DFT results

With DFT (r2SCAN), we obtain for CaPdCuZn [R3m] a basal-plane ρλ of 9.288 10⁻¹⁶ Ω m² and a ρλ along the c-axis of 18.86 10⁻¹⁶ Ω m².
Calculations on AgPt [P4/nmm] with SOGGA yield a basal-plane ρλ of 6.381 10⁻¹⁶ Ω m² and a ρλ along the c-axis of 16.73 10⁻¹⁶ Ω m².
Calculations on La2SbTe [R3m] with DFT (r2SCAN) yield a basal-plane ρλ of 20.31 10⁻¹⁶ Ω m² and a ρλ along the c-axis of 40.92 10⁻¹⁶ Ω m².
Calculations on Y₂LaInO [P4/mmm] with DFT (PBEsol) yield a basal-plane ρλ of 16.18 10⁻¹⁶ Ω m², a ρλ along the c-axis of 15.40 10⁻¹⁶ Ω m², a Poisson's ratio (Voigt–Reuss–Hill average) of 0.268, a longitudinal sound speed in the polycrystalline material of 4.647 km s⁻¹, a polycrystalline shear wave velocity of 2.615 km s⁻¹ and a θD^el of 306.6 K.
Calculations on YIrCoSi₂ [I4̄m2] with DFT (PBEsol) yield a basal-plane ρλ of 19.35 10⁻¹⁶ Ω m², a ρλ along the c-axis of 10.93 10⁻¹⁶ Ω m², a Poisson's ratio (Voigt–Reuss–Hill average) of 0.250, a longitudinal sound speed in the polycrystalline material of 6.011 km s⁻¹, a polycrystalline shear wave velocity of 3.469 km s⁻¹ and a θD^el of 462.3 K.
Calculations on LaTiPt₂Al [I4̄m2] with DFT (PBEsol) yield a basal-plane ρλ of 12.80 10⁻¹⁶ Ω m², a ρλ along the c-axis of 43.64 10⁻¹⁶ Ω m², a Poisson's ratio (Voigt–Reuss–Hill average) of 0.401, a longitudinal sound speed in the polycrystalline material of 4.075 km s⁻¹, a polycrystalline shear wave velocity of 1.659 km s⁻¹ and a θD^el of 207.4 K.
Calculations on Al₂ScPd₃ [P4/mmm] with DFT (PBEsol) yield a basal-plane ρλ of 8.602 10⁻¹⁶ Ω m², a ρλ along the c-axis of 19.52 10⁻¹⁶ Ω m² and a Poisson's ratio (Voigt–Reuss–Hill average) of 0.363.
Calculations on LaAgGa₂ [R3̄m] with vdW-DF2 yield a basal-plane ρλ of 16.49 10⁻¹⁶ Ω m² and a ρλ along the c-axis of 20.73 10⁻¹⁶ Ω m².
Calculations on NiTiAl₂ [P3m1] with DFT (r2SCAN) yield a basal-plane ρλ of 23.57 10⁻¹⁶ Ω m² and a ρλ along the c-axis of 16.37 10⁻¹⁶ Ω m².
Calculations on LaAg₂ [I4/mmm] with DFT (r2SCAN) yield a basal-plane ρλ of 13.54 10⁻¹⁶ Ω m² and a ρλ along the c-axis of 15.57 10⁻¹⁶ Ω m².
Calculations on Pt₃Pd₂Cu [P3̄m1] with DFT (PBEsol) yield a basal-plane ρλ of 4.540 10⁻¹⁶ Ω m², a ρλ along the c-axis of 7.966 10⁻¹⁶ Ω m², a Poisson's ratio (Voigt–Reuss–Hill average) of 0.367, a longitudinal sound speed in the polycrystalline material of 4.492 km s⁻¹, a polycrystalline shear wave velocity of 2.060 km s⁻¹ and a θD^el of 284.7 K.
Calculations on LaRuCuB2 [I-4m2] with DFT (PBEsol) yield a basal-plane ρλ of 17.03 10⁻¹⁶ Ω m², a ρλ along the c-axis of 9.212 10⁻¹⁶ Ω m², a Poisson's ratio (Voigt–Reuss–Hill average) of 0.260, a longitudinal sound speed in the polycrystalline material of 5.549 km s⁻¹, a polycrystalline shear wave velocity of 3.161 km s⁻¹ and a θD^el of 432.1 K.
Calculations on CaNbB₄ [P6/mmm] with DFT (PBEsol) yield a basal-plane ρλ of 10.97 10⁻¹⁶ Ω m², a ρλ along the c-axis of 18.65 10⁻¹⁶ Ω m², a Poisson's ratio (Voigt–Reuss–Hill average) of 0.132, a longitudinal sound speed in the polycrystalline material of 9.712 km s⁻¹, a polycrystalline shear wave velocity of 6.325 km s⁻¹ and a θD^el of 950.4 K.
With DFT (PBEsol), we obtain for Pd [R3̄m] a basal-plane ρλ of 3.896 10⁻¹⁶ Ω m², a ρλ along the c-axis of 7.440 10⁻¹⁶ Ω m² and a ΔE vs. FCC of 19.35 meV/atom.
Calculations on Zr₂Zn₂GaSn [P6̄m2] with DFT (PBEsol) yield a basal-plane ρλ of 51.45 10⁻¹⁶ Ω m², a ρλ along the c-axis of 8.991 10⁻¹⁶ Ω m², a Poisson's ratio (Voigt–Reuss–Hill average) of 0.260, a longitudinal sound speed in the polycrystalline material of 5.139 km s⁻¹, a polycrystalline shear wave velocity of 2.926 km s⁻¹ and a θD^el of 369.9 K.
With DFT (PBEsol), we obtain for Rh₃Pt [I4/mmm] a basal-plane ρλ of 3.391 10⁻¹⁶ Ω m² and a ρλ along the c-axis of 3.836 10⁻¹⁶ Ω m².